Computed values

According to RS-DDH, cubic SrTiO3 (space group Pm-3m) has a calculated direct band gap of 3.854 eV. When SrTiO3 (Pm-3m) is measured, the smallest direct gap is 3.75 eV (cubic perovskite, Γ-Γ).
According to PBEsol, monoclinic La₆As₃P (space group Cm, no. 8) (uniaxial strain ε = +1.5% along [100]) has a lowest zone-center optical phonon frequency (negative if imaginary) of 61.30 1/cm.